Simulation summary

second transition state for Si–O bond cleavage in Si(OSiH3)F2-OSiH3 (SiO2 cluster model) by H3PO4 in aqueous solution, 3 further explicit waters, etchant at 1 mol/L, associative path; at this point: 2 H transfers | B3LYP-D4/C-PCM | internuclear distance of the scissile Si–O bond to the leaving group 1.800 Å | modulus of the imaginary frequency ωi 547 1/cm
second transition state in the aqueous cleavage of the Si-O bond of Si(CH3)(OH)2-OSi(OH)3 (a cluster model of a low-k organosilicate) by OH⁻, 3 further explicit waters, etchant at 1 mol/L, associative path; at this point: Si-O breaks | B3LYP-D4/C-PCM | internuclear distance of the scissile Si–O bond to the leaving group 2.255 Å | modulus of the imaginary frequency ωi 135 1/cm
third intermediate in the aqueous cleavage of the Si-O bond of SiF3-OSi(OH)3 (a cluster model of SiO2) by NH3, 3 further explicit waters, etchant at 1 mol/L, associative path; at this point: adduct | B3LYP-D4/C-PCM | internuclear distance of the scissile Si–O bond to the leaving group 1.730 Å | new Si–N bond length 1.966 Å | angle between the newly bound group and the leaving group at the reaction center 177 deg
transition state of the gas-phase reaction Hf(CH3O)(MeCp)2(CH3) + Si(NH2)4 → Hf(MeCp)2(CH3)(NH2) + Si(NH2)3(OCH3), singlet path, step 1 of 2; second reactant: a molecular model of an amino group; surface modeled: silicon nitride | ωB97X-D3(BJ) | Si-O bond distance (bond that forms during the reaction) 2.48 Å | Mayer bond order (MBO) of the Si–O bond created during the reaction 0.11
second transition state in the aqueous cleavage of the Si-O bond of Si(OH)3-OSi(OH)3 (a cluster model of SiO2) by H2O2 (keeping its O-O bond), 3 further explicit waters, etchant at 1 mol/L, associative path; at this point: H transfer | B3LYP-D4/C-PCM | internuclear distance of the scissile Si–O bond to the leaving group 1.865 Å | modulus of the imaginary frequency ωi 579 1/cm
the fourth transition state in the aqueous cleavage of the Si-O bond of SiF2-O in the ring SiF2O(SiH2O)3 (a cluster model of SiO2) by F⁻, 3 further explicit waters, etchant at 1 mol/L, associative path; at this point: Si-O breaks | B3LYP-D4/C-PCM | internuclear distance of the scissile Si–O bond to the leaving group 3.136 Å | modulus of the imaginary frequency ωi 40 1/cm
second transition state in the aqueous cleavage of the Si-O bond of Si(OH)3-OAl(OH)2(H2O) (a cluster model of a silicate of Al) by F⁻, 3 further explicit waters, etchant at 1 mol/L, associative path; at this point: Si-O breaks | B3LYP-D4/C-PCM | internuclear distance of the scissile Si–O bond to the leaving group 2.272 Å | modulus of the imaginary frequency ωi 132 1/cm
the third transition state in the aqueous cleavage of the Si-O bond of Si(OH)F2-OSiH3 (a cluster model of SiO2) by water (helped by acetic acid), 3 further explicit waters, etchant at 1 mol/L, associative path; at this point: H transfer | B3LYP-D4/C-PCM | internuclear distance of the scissile Si–O bond to the leaving group 1.859 Å | modulus of the imaginary frequency ωi 235 1/cm
first intermediate in the aqueous cleavage of the Si-O bond of Si(OH)F2-OSi(OH)3 (a cluster model of SiO2) by HF2⁻ with NH4⁺, 3 further explicit waters, etchant at 1 mol/L, its parts already together, associative path; at this point: adduct | B3LYP-D4/C-PCM | internuclear distance of the scissile Si–O bond to the leaving group 1.651 Å
intermediate in the aqueous cleavage of the Si-O bond of Si(CH3)2F-OSiH3 (a cluster model of a low-k organosilicate) by HF2⁻, 3 further explicit waters, etchant at 1 mol/L, associative path; at this point: adduct | B3LYP-D4/C-PCM | internuclear distance of the scissile Si–O bond to the leaving group 1.711 Å
first intermediate in the aqueous cleavage of the Si-O bond of Si(OH)3-OAl(OH)3⁻ (a cluster model of a silicate of Al) by water (helped by H3PO4), 3 further explicit waters, etchant at 1 mol/L, associative path; at this point: adduct | B3LYP-D4/C-PCM | internuclear distance of the scissile Si–O bond to the leaving group 1.712 Å
third transition state in the aqueous cleavage of the Si-O bond of Si(OH)3-OPO(OH)2 (a cluster model of phosphosilicate glass) by water (helped by H3PO4), 3 further explicit waters, etchant at 1 mol/L, associative path; at this point: Si-O breaks | B3LYP-D4/C-PCM | internuclear distance of the scissile Si–O bond to the leaving group 2.209 Å | modulus of the imaginary frequency ωi 146 1/cm
the second intermediate in the aqueous cleavage of the Si-O bond of Si(OH)3-OH by HF with acetic acid, 3 further explicit waters, etchant at 1 mol/L, its parts already together, associative path; at this point: adduct | B3LYP-D4/C-PCM | internuclear distance of the scissile Si–O bond to the leaving group 1.670 Å | new Si–F bond length 1.708 Å | angle between the newly bound group and the leaving group at the reaction center 92 deg
third transition state in the aqueous cleavage of the Si-O bond of Si(OSiH3)2F-OSiH3 (a cluster model of SiO2) by water (helped by NH4⁺), 3 further explicit waters, etchant at 1 mol/L, associative path; at this point: H transfer | B3LYP-D4/C-PCM | internuclear distance of the scissile Si–O bond to the leaving group 1.850 Å | modulus of the imaginary frequency ωi 518 1/cm
second transition state in the aqueous cleavage of the Si-O bond of Si(OSiH3)3-OH (a cluster model of SiO2) by HF with HCl, 3 further explicit waters, etchant at 1 mol/L, its parts already together, associative path; at this point: H transfer | B3LYP-D4/C-PCM | internuclear distance of the scissile Si–O bond to the leaving group 1.690 Å | modulus of the imaginary frequency ωi 490 1/cm
post-reactive complex for Si(OCH3)3(CH2CH2CH3) + HOSiH2OSiH2OH → Si(OCH3)2(CH2CH2CH3)(OSiH2OSiH2OH) + CH3OH (gas phase), singlet; path: proton relay through the neighboring OH; second reactant: a molecular model of a pair of neighbouring silanols; surface modeled: silica | ωB97X-D3(BJ) | Si-O bond distance (bond that forms during the reaction) 1.62 Å | Mayer bond order (MBO) of the Si–O bond created during the reaction 1.15 | H-O bond distance (bond that forms during the reaction) 0.98 Å